Simulation summary

Task: estimate the r2SCAN+U result for the (10-1) surface plane of Nb9WO25 in C2, monoclinic (terminated by a half layer of O over NbO).
Answer: work function Φ 4.53 eV

Task: estimate the r2SCAN+rVV10 result for dilute S-site B (BS) in sulphotsumoite (Bi3Te2S).
Answer: ΔH_soln (at solute saturation) 3.58 eV and solute relaxation volume -9.7 Å³ per solute atom

Q: What does r2SCAN+rVV10 with HSE06 band edges give for a Se monovacancy (VSe) in 4H-GaSe (2b site (1/3, 2/3, 0.61))?
A: The emission FWHM at 300 K for hole capture in charge state -1 is 0.34 eV.

Task: estimate the r2SCAN result for an As monovacancy complexed with Ga-site Cu (VAs–CuGa) in zinc-blende GaAs.
Answer: metastable charge-state transition level (+1/0) referenced to the VBM 0.44 eV, metastable acceptor ionization energy (0/-1) 0.13 eV and metastable charge-state transition level (-1/-2) referenced to the VBM 1.05 eV

Task: estimate the HSE06 result for the (100) surface plane of Mg3HgTe4 in P-43m, cubic (terminated by a half layer of MgHg over 2 Te, from the bulk band edges).
Answer: IP 6.93 eV

Q: What does r2SCAN with HSE06 band edges give for N on O's site in Ga3O3(PO4) in R3m (site 3a at 0 0 0.82)?
A: The ZPL energy for electron capture by the 0 charge state is 3.47 eV, the lattice relaxation energy for electron capture by the 0 charge state is 1.26 eV, the mean phonon energy of the q → q − 1 electron-capture transition with q = 0 is 74 meV, the Huang–Rhys factor S (lower bound, electron capture, q = 0) is 16.9, the classical barrier for electron capture by multiphonon emission at a center of charge 0 is 0.97 eV and the peak emission energy E_em for electron capture at charge 0 (if radiative) is 2.21 eV.

Q: What does r2SCAN give for the (001) surface of SrAu2Ga2 in P4/nmm (ending in Sr over Au)?
A: The work function Φ is 2.10 eV.

Task: estimate the HSE06 result for an Ag monovacancy (VAg) in Ag4CdSi2S7 in Cc, monoclinic (on the 4a site, fractional coordinates 0.22, 0.3, 0.08).
Answer: charge-state transition level (+1/-1) referenced to the VBM 0.26 eV and charge-state transition level (+1/-1) under the CBM 2.12 eV

Task: estimate the r2SCAN+rVV10 result for a disordered solid solution of In0.875Co0.125Sb in F-43m, cubic.
Answer: mixing energy 14.6 meV per atom, regular-solution interaction parameter 0.267 eV per shared site, volumetric mass density 5.74 g/cc and relative volume deviation from Vegard's law 0.4 %

Task: estimate the DD-RSH-CAM result for a F monovacancy (VF) in ZnTaO3F in P-1, triclinic (remark: further charges may be stable).
Answer: charge-state transition level (+1/-1) referenced to the VBM 6.12 eV and charge-state transition level (+1/-1) under the CBM 1.79 eV

Q: What does r2SCAN with HSE06 band edges give for interstitial Ba in BaPd(PO4)2 in C2/m (remark: further charges may be stable)?
A: The number of singly occupied orbitals in the +2 charge state is 0.00, the number of singly occupied orbitals in the +1 charge state is 1 and the number of singly occupied orbitals in the 0 charge state is 2.

Q: What does r2SCAN+rVV10 give for the (10-10) surface of BaCa2P2 in P-3m1 (ending in half a plane of Ba over CaP)?
A: The occupied surface-state level above the bulk VBM is 0.23 eV and the mean tensile surface stress (τ_11 + τ_22)/2 is -0.1 N/m.

Task: estimate the r2SCAN result for the (10-14) surface plane of AgCrSe2 in R3m, rhombohedral (terminated by a half layer of Ag over Se, from the bulk band edges).
Answer: IP 5.23 eV

Task: estimate the DD-RSH-CAM result for O vacancy in MgCd3O4 in P-43m (remark: further charges may be stable).
Answer: charge-state transition level (+2/0) referenced to the VBM 2.13 eV and charge-state transition level (+2/0) under the CBM 0.64 eV

Q: What does r2SCAN with HSE06 band edges give for Si vacancy in beta-Si3N4 in P63/m?
A: The ZPL energy for electron capture by the -3 charge state is 2.18 eV, the lattice relaxation energy for electron capture by the -3 charge state is 0.80 eV, the mean phonon energy of the q → q − 1 electron-capture transition with q = -3 is 96 meV, the Huang–Rhys factor S (lower bound, electron capture, q = -3) is 8.3, the classical barrier for electron capture by multiphonon emission at a center of charge -3 is 0.59 eV and the peak emission energy E_em for electron capture at charge -3 (if radiative) is 1.38 eV.

Q: What does r2SCAN give for the (110) surface plane of CuInSeS in I212121, orthorhombic (terminated by Se over CuIn, from the bulk band edges)?
A: The IP is 5.07 eV.